## R-3m Bi4Se3(0001) on Fm-3m SrO(100)
r²SCAN+rVV10 with HSE06 band edges results
remark: this method failed a lab check: a barrier's change between two metals on one substrate
electron barrier: 3.48 eV
hole barrier: 1.29 eV

## Ni (001)–rock salt-structured LiF (001) interface
r²SCAN+rVV10 results
remark: this method failed a lab check: a work of adhesion's change between two substrates
work of separation: 0.420 J/m²
work of adhesion (at most twice the metal's surface energy): 0.419 J/m²
contact angle: 149 degrees